Simulation summary

Cd4ZnO5 (space group #160); HSE06+SOC; intrinsic S at T = 600 K (DOS scattering model) -867 μV K⁻¹; intrinsic S at T = 900 K (DOS scattering model) -565 μV K⁻¹